Calculations on Co diffusing by the vacancy mechanism in orthorhombic MoN (#62) (Mo-site substitution plus Mo vacancy, b < c < a cell convention) with r²SCAN (remark: not checked against measurements; the perfect host can distort, which makes this less sure; activation energies built on it missed their lab check) yield a migration barrier (along [010]) of 2.29 eV, a upper bound on the migration barrier (within the (100) plane) of 2.57 eV and a top of the highest hop in which the guest moves (above the lowest guest-vacancy pair) of 1.09 eV.
Calculations on Hf diffusing by the vacancy mechanism in cubic NiAl (#221) (replacing aluminum, with an aluminum-site vacancy as its partner) with PBEsol on r²SCAN geometries (remark: not checked against measurements; an upper bound; activation energies built on it missed their lab check) yield a migration barrier (in all three dimensions) of 2.14 eV and a top of the highest hop in which the guest moves (above the lowest guest-vacancy pair) of 1.42 eV.
With GGA-PBEsol, we obtain for Ca_{i} diffusion in m-HfO2 (path: the lowest for long-range travel within one plane, charge +2) (remark: not checked against measurements) a migration barrier of 2.27 eV.
With GGA-PBEsol, we obtain for an adatom of scandium on the Sc–Si-terminated (010) facet of ScSi in the CrB structure (lowest-energy termination, no surface reconstruction) (remark: the same calculation in r2SCAN missed its lab check on pure metals' adatoms; uses lower magnetic states in which it wasn't relaxed) a migration barrier (along [001]) of 0.28 eV, an activation energy of diffusion, formation plus migration (along [001], stoichiometric crystal at 300 °C) of 3.15 eV, a migration barrier (across [001]) of 0.59 eV and an activation energy of diffusion, formation plus migration (across [001], stoichiometric crystal at 300 °C) of 3.45 eV.